Simulation summary

Q: What does DFT (PBE) give for the (001) surface plane of germanium-III (10.5 Å film with H-terminated surfaces) (remark: doubtful: it includes the strain energy of another functional's geometry)?
A: The surface energy referenced to the bulk and molecular H2 is 0.521 J/m^2.